Simulation summary

C54 titanium disilicide(110) surface, 6.2 Å film | LDA | computed VBM–CBM gap: 0.0 eV [experiment: bulk TiSi2 (face-centred orthorhombic, Fddd): band gap 0 eV (a metal, no gap)]
Cs<sub>2</sub>Cd<sub>2</sub>SnTe<sub>4</sub>(010) surface (space group C2/m, monoclinic), 7.0 Å film | GGA-PBEsol | computed VBM–CBM gap: 0.8 eV
CaLa<sub>2</sub>Pd<sub>2</sub>(101) surface (space group P4/mbm, tetragonal), 12.7 Å film | HISS | computed VBM–CBM gap: 0.0 eV
RuBiAs(010) surface (space group P2<sub>1</sub>/c, monoclinic), 9.7 Å film | r²SCAN | computed VBM–CBM gap: 0.0 eV
Ta8Ir (space group I4/mmm) | HSE12s | computed VBM–CBM gap: 0.0 eV
Pb<sub>2</sub>ZrSnO<sub>6</sub> (space group R3, rhombohedral) | GGA-PBEsol | computed VBM–CBM gap: 2.8 eV
Ti2Te (space group I4/mmm), (100) surface, 8.7 Å film | r²SCAN | computed VBM–CBM gap: 0.0 eV
CsNaPo (space group P4/nmm), (100) surface, 10.7 Å film | HSE | computed VBM–CBM gap: 2.0 eV
MgHgS<sub>2</sub>(010) surface (space group Pna2<sub>1</sub>, orthorhombic), 12.2 Å film | HSE | computed VBM–CBM gap: 2.8 eV
CaSn2Te3 (space group P-3m1), (10-10) surface, 11.6 Å film | r2SCAN+rVV10 | computed VBM–CBM gap: 0.8 eV
Zn<sub>2</sub>ZrF<sub>8</sub>(001) surface (space group C2/m, monoclinic), 8.5 Å film | HSE | computed VBM–CBM gap: 7.2 eV
FeCo<sub>5</sub>(010) surface (space group Cmmm, orthorhombic), 5.3 Å film | HSE | computed VBM–CBM gap: 0.0 eV